Computed values

formula; system; functional; remark; result
H-transfer step from adsorbed CHF2 to the Rh(111) surface, CHF2* → CF2* + H*; -; RPBE//rev-vdW-DF2; -; forward barrier E_a,fwd, referenced to the adsorbed reactant 0.48 eV
dissociation of adsorbed SiH3N(CH3)2 into adsorbed N(CH3)2 and SiH3 on the Si-terminated (112) surface of tetragonal WSi2; -; optB88-vdW//rev-vdW-DF2; the same calculation in rev-vdW-DF2 missed its lab check; "forward barrier E_a,fwd, referenced to the adsorbed reactant 0.64 eV; E_TS − E(gas-phase reactant) -0.69 eV"
O-transfer step from adsorbed WOI2 to the W(110) surface, WOI2* → WI2* + O*; -; rev-vdW-DF2; "this method missed its lab check; further bonds break past the saddle"; forward barrier E_a,fwd, referenced to the adsorbed reactant 0.76 eV
reaction Al(N(CH3)2)(CH3)2* → Al(N(CH3)2)(CH3)* + CH3* on Mo(111); -; r²SCAN+rVV10//rev-vdW-DF2; "the same calculation in rev-vdW-DF2 missed its lab check; the saddle has no imaginary mode on a rigid slab"; "forward barrier E_a,fwd, referenced to the adsorbed reactant 0.47 eV; E_TS − E(gas-phase reactant) -3.62 eV"
the reaction Ti(N(CH3)2)2* → Ti(N(CH3)2)* + N(CH3)2* on Al-terminated γ-TiAl(110); -; rev-vdW-DF2; this method missed its lab check; forward barrier E_a,fwd, referenced to the adsorbed reactant 1.15 eV
elementary step CNH2* → CNH* + H* at the Hf/N-terminated (100) surface of HfN; -; optB88-vdW//rev-vdW-DF2; "the same calculation in rev-vdW-DF2 missed its lab check; the program warned about an electronic state"; forward barrier E_a,fwd, referenced to the adsorbed reactant 0.65 eV
the reaction MoI3* → MoI2* + I* on Mo/Si-terminated tetragonal MoSi2(110); -; RPBE//rev-vdW-DF2; the saddle has no imaginary mode on a rigid slab; forward barrier E_a,fwd, referenced to the adsorbed reactant 0.57 eV
cyclo[CH2CH2CH2CH2CH]* -> cyclo[CH2CH2CH2CHCH]* + H* on Si-terminated TaSi2(10-12); -; r²SCAN+rVV10//rev-vdW-DF2; the same calculation in rev-vdW-DF2 missed its lab check; forward barrier E_a,fwd, referenced to the adsorbed reactant 1.09 eV
elementary step CH2CCH* → CH2CC* + H* on β-Mo2N(001) (Mo/N termination); -; rev-vdW-DF2; "this method missed its lab check; the program warned about an electronic state"; forward barrier E_a,fwd, referenced to the adsorbed reactant 0.26 eV
surface reaction Al(N(CH3)2)3Cl(ads) → Al(N(CH3)2)3(ads) + Cl(ads) on IrAl(110) with mixed Al/Ir termination; -; optB88-vdW//rev-vdW-DF2; the same calculation in rev-vdW-DF2 missed its lab check; forward barrier E_a,fwd, referenced to the adsorbed reactant 1.30 eV
H-transfer step from adsorbed CF3CHO to the Ru(0001) surface, CF3CHO* → CF3CO* + H*; -; rev-vdW-DF2; this method missed its lab check; "forward barrier E_a,fwd, referenced to the adsorbed reactant 0.24 eV; E_TS − E(gas-phase reactant) -1.35 eV"
elementary step CH2CC* → CH2* + C2* on Si-terminated RhSi(011) in the MnP structure (b < a < c setting); -; RPBE//rev-vdW-DF2; -; forward barrier E_a,fwd, referenced to the adsorbed reactant 1.26 eV
the reaction AlCl2* → AlCl* + Cl* on Co(0001); -; optB88-vdW//rev-vdW-DF2; the same calculation in rev-vdW-DF2 missed its lab check; forward barrier E_a,fwd, referenced to the adsorbed reactant 0.05 eV
the reaction Co(CO)3(NO)* → Co(CO)3* + NO* on Si-terminated CoSi2(111) precovered with 3.6 CO per nm²; 1.12 nm² cell; r²SCAN+rVV10//rev-vdW-DF2; "the same calculation in rev-vdW-DF2 missed its lab check on clean surfaces' barriers; the path may rise further; only an estimate, as no saddle converged"; "forward barrier E_a,fwd, referenced to the adsorbed reactant 0.94 eV; E_TS − E(gas-phase reactant) 0.43 eV"
the reaction CH2CHCH* → CH2CHC* + H* on Co/Si-terminated CoSi(100); -; RPBE//rev-vdW-DF2; -; forward barrier E_a,fwd, referenced to the adsorbed reactant 1.10 eV
the reaction cyclo[C(C)CHCHCHCH]* → cyclo[C(C)CCHCHCH]* + H* on Ir(211); -; rev-vdW-DF2; this method missed its lab check; forward barrier E_a,fwd, referenced to the adsorbed reactant 0.87 eV
the reaction Al(CH3)ClF* → Al(CH3)Cl* + F* on Al-terminated Al3Ta(110); -; RPBE//rev-vdW-DF2; the top lies below the separated reactants or products; "forward barrier E_a,fwd, referenced to the adsorbed reactant 0.59 eV; E_TS − E(gas-phase reactant) -0.70 eV"
elementary step chain-C6* → 2 CCC* on Mo3Si(110) (Si termination); chain-C6: a chain of bare carbon atoms; RPBE//rev-vdW-DF2; a much lower path may exist; forward barrier E_a,fwd, referenced to the adsorbed reactant 1.87 eV
elementary step SiH4* + * → SiH3* + H* on Mo5Si3(110) with Si termination; -; RPBE//rev-vdW-DF2; "it probably has a faster way to split; only an estimate, as no saddle converged"; "forward barrier E_a,fwd, referenced to the adsorbed reactant 0.22 eV; E_TS − E(gas-phase reactant) -0.29 eV"
elementary step TiF3* → TiF2* + F* at the N/Ti-terminated (100) surface of TiN; -; r²SCAN+rVV10//rev-vdW-DF2; the same calculation in rev-vdW-DF2 missed its lab check; forward barrier E_a,fwd, referenced to the adsorbed reactant 1.35 eV
H-transfer step from adsorbed CHNH to the Cu(111) surface, CHNH* → HCN* + H*; -; RPBE//rev-vdW-DF2; -; forward barrier E_a,fwd, referenced to the adsorbed reactant 1.28 eV
elementary step CH3CH* → CH2CH* + H* at the Ni/Si-terminated (111) surface of NiSi; -; rev-vdW-DF2; this method missed its lab check; forward barrier E_a,fwd, referenced to the adsorbed reactant 1.31 eV
the reaction cyclo[CH2CHCHCHCHCH]* → C6H6* + H* on Si-terminated C49-TiSi2(021) (axes a < c < b); -; rev-vdW-DF2; "this method missed its lab check; the surface itself rearranges"; forward barrier E_a,fwd, referenced to the adsorbed reactant 1.00 eV
cyclo[CH(SiH3)CHCHCHCH]* → cyclo[CH(SiH2)CHCHCHCH]* + H* on CsCl-type RuSi(110) with mixed Ru/Si termination; -; r²SCAN+rVV10//rev-vdW-DF2; "the same calculation in rev-vdW-DF2 missed its lab check; it probably has a faster way to split"; "forward barrier E_a,fwd, referenced to the adsorbed reactant 0.33 eV; E_TS − E(gas-phase reactant) -2.37 eV"
the reaction Al(CH3CH(CH2)CH3)2(acac)* → Al(CH3CH(CH2)CH3)2* + acac* on Al/Co-terminated CoAl(110); acac: acetylacetonate; rev-vdW-DF2; "this method missed its lab check; the program warned about an electronic state; DFT didn't follow the whole path"; "forward barrier E_a,fwd, referenced to the adsorbed reactant 0.93 eV; E_TS − E(gas-phase reactant) -1.14 eV"
the reaction NH* → H* + N* on Al/Ni-terminated NiAl(110) precovered with 10.7 O per nm²; 0.94 nm² cell; optB88-vdW//rev-vdW-DF2; "the same calculation in rev-vdW-DF2 missed its lab check on clean surfaces' barriers; the surface itself rearranges; the layer rearranges into a higher form than its reference, and a lower one may exist"; forward barrier E_a,fwd, referenced to the adsorbed reactant 1.26 eV
reaction Al(CH3CH(CH2)CH3)2(Cp)* → Al(CH3CH(CH2)CH3)2* + (Cp)* on Al-terminated Al3Ti(110); -; RPBE//rev-vdW-DF2; the reactant is unbound in this method, so this means little; forward barrier E_a,fwd, referenced to the adsorbed reactant 0.67 eV
reaction Cu(acac)2* → Cu(acac)* + acac* on Al-terminated θ-CuAl2(001) precovered with 3.8 CH3 per nm²; 1.83 nm² cell, acac: acetylacetonate; r²SCAN+rVV10//rev-vdW-DF2; "the same calculation in rev-vdW-DF2 missed its lab check on clean surfaces' barriers; the surface itself rearranges; it may split as it lands; the barrier may be far too high, as the path may not begin at the reactant's lowest pose; the layer rearranges into a higher form than its reference, and a lower one may exist; the search may have missed a lower arrangement of the layer; an earlier saddle may be higher"; forward barrier E_a,fwd, referenced to the adsorbed reactant 0.70 eV
the reaction Zr(N(CH3)2)* → Zr(CH3NCH2)* + H* on Si-terminated ZrSi2(021) (axes c < a < b); -; rev-vdW-DF2; "this method missed its lab check; the barrier may be too low, as DFT didn't follow the whole path"; forward barrier E_a,fwd, referenced to the adsorbed reactant 0.93 eV
Ta(NH)F2_ads → Ta(HF)NF_ads on TaN(10-11) (ε phase, N surface termination); -; rev-vdW-DF2; this method missed its lab check; forward barrier E_a,fwd, referenced to the adsorbed reactant 2.12 eV